First-principles data

Formula; Case; Functional; Result
second transition state in the aqueous oxidation of the Si-Si bond of SiF-Si at a corner of a ten-atom cage cut from silicon and capped with H, as on a (111) face (a cluster model of silicon) by H2O2 with F⁻; "3 further explicit waters, etchant at 1 mol/L, its parts already together, multistep oxidation; at this point: Si-O forms, Si-Si breaks, O-O breaks and H transfer"; ωB97M-V/SMD//B3LYP-D4; "Si-Si Wiberg bond order (bond to the leaving group) 0.75; intrinsic atomic orbital charge on the central Si 0.84 e; intrinsic atomic orbital charge on the leaving Si 0.15 e"
SiH(SiH3)2-SiH3 + HO2⁻ intermediate of aqueous Si-Si bond oxidation (cluster model of silicon); "no further explicit waters, etchant at 1 mol/L, multistep oxidation; at this point: adduct"; ωB97M-V/SMD//B3LYP-D4; "Si-Si Wiberg bond order (bond to the leaving group) 0.92; intrinsic atomic orbital charge on the central Si 0.39 e; intrinsic atomic orbital charge on the leaving Si 0.33 e; Si-O Wiberg bond order (new bond) 0.40"
the intermediate in the aqueous cleavage of the Si-Si bond of SiF3-Si(SiH3)2GeH3 (a cluster model of SiGe) by water; "3 further explicit waters, in pure water, associative path; at this point: adduct"; ωB97M-V/SMD//B3LYP-D4; "Si-Si Wiberg bond order (bond to the leaving group) 0.85; intrinsic atomic orbital charge on the central Si 1.69 e; intrinsic atomic orbital charge on the leaving Si -0.24 e; Si-O Wiberg bond order (new bond) 0.66"
first intermediate in the aqueous cleavage of the Si-Si bond of SiH3-SiH3 (a cluster model of silicon) by OH⁻; "4 further explicit waters, etchant at 1 mol/L, associative path; at this point: adduct"; ωB97M-V/SMD//B3LYP-D4; "Si-Si Wiberg bond order (bond to the leaving group) 0.97; intrinsic atomic orbital charge on the central Si 0.54 e; intrinsic atomic orbital charge on the leaving Si 0.31 e; Si-O Wiberg bond order (new bond) 0.35"
second TS in the oxidation of the Si-Si linkage of the SiH(SiH3)F-SiH3 Si cluster by anionic ClO⁻ in aqueous solution; "3 further explicit waters, etchant at 1 mol/L, multistep oxidation; at this point: Si-O forms, Si-Si breaks and O-Cl breaks"; ωB97M-V/SMD//B3LYP-D4; "Si-Si Wiberg bond order (bond to the leaving group) 0.70; intrinsic atomic orbital charge on the central Si 0.89 e; intrinsic atomic orbital charge on the leaving Si 0.36 e"
first transition state in the aqueous cleavage of the Si-Si bond of Si(OH)-Si at a corner of a ten-atom cage cut from silicon and capped with H, as on a (111) face (a cluster model of silicon) by HF with H3O⁺; "3 further explicit waters, etchant at 1 mol/L, its parts already together, associative path; at this point: Si-F forms and H transfer"; ωB97M-V/SMD//B3LYP-D4; "Si-Si Wiberg bond order (bond to the leaving group) 0.96; intrinsic atomic orbital charge on the central Si 0.57 e; intrinsic atomic orbital charge on the leaving Si 0.22 e; Si-F Wiberg bond order (forming bond) 0.17"
first transition state of silicon wet etching by F⁻, modelled as aqueous cleavage of the Si-Si bond of the cluster Si(OH)3-SiH(SiH3)2; "3 further explicit waters, etchant at 1 mol/L, associative path; at this point: Si-F forms"; ωB97M-V/SMD//B3LYP-D4; "Si-Si Wiberg bond order (bond to the leaving group) 0.85; intrinsic atomic orbital charge on the central Si 1.57 e; intrinsic atomic orbital charge on the leaving Si -0.09 e; Si-F Wiberg bond order (forming bond) 0.21"
intermediate in the aqueous cleavage of the Si-Si bond of SiF3-SiH2PH2 (a cluster model of phosphorus-doped silicon) by water; "3 further explicit waters, in pure water, associative path; at this point: adduct"; ωB97M-V/SMD//B3LYP-D4; "Si-Si Wiberg bond order (bond to the leaving group) 0.87; intrinsic atomic orbital charge on the central Si 1.66 e; intrinsic atomic orbital charge on the leaving Si 0.27 e; Si-O Wiberg bond order (new bond) 0.66"
the first transition state in the aqueous cleavage of the Si-Si bond of Si(OH)3-Si(GeH3)3 (a cluster model of SiGe) by HF2⁻; "3 further explicit waters, etchant at 1 mol/L, associative path; at this point: Si-F forms"; ωB97M-V/SMD//B3LYP-D4; "Si-Si Wiberg bond order (bond to the leaving group) 0.86; intrinsic atomic orbital charge on the central Si 1.58 e; intrinsic atomic orbital charge on the leaving Si -0.12 e; Si-F Wiberg bond order (forming bond) 0.18"
second intermediate of Si–Si bond scission in SiF3–SiH(SiH3)2 (Si cluster model) by aqueous HF2⁻; "3 further explicit waters, etchant at 1 mol/L, associative path; at this point: adduct"; ωB97M-V/SMD//B3LYP-D4; "Si-Si Wiberg bond order (bond to the leaving group) 0.76; intrinsic atomic orbital charge on the central Si 1.74 e; intrinsic atomic orbital charge on the leaving Si -0.12 e"
transition state in the aqueous cleavage of the Si-Si bond of Si(SiH3)F2-SiH3 (a cluster model of silicon) by water; "no further explicit waters, etchant at 1 mol/L, direct path with no adduct; at this point: Si-O forms, Si-Si breaks and H transfer"; ωB97M-V/SMD//B3LYP-D4; "Si-Si Wiberg bond order (bond to the leaving group) 0.26; intrinsic atomic orbital charge on the central Si 1.52 e; intrinsic atomic orbital charge on the leaving Si -0.13 e; Si-O Wiberg bond order (forming bond) 0.54"